Computed values

Formula, Space group, Theory, Result
Sc2AsS, P63/mmc, r2SCAN meta-GGA, modulus of rigidity (G) 63.2 GPa; tensile modulus 155 GPa; ν 0.23; crystal density 4.21 g/cc; bulk modulus −V(∂P/∂V) 95.4 GPa; universal anisotropic index 0.08
BaSrPtAl, R3m, r2SCAN+rVV10, ε2 at 3 eV excluding the intraband (Drude) term 2.8; ε2 at 5 eV excluding the intraband (Drude) term 3.3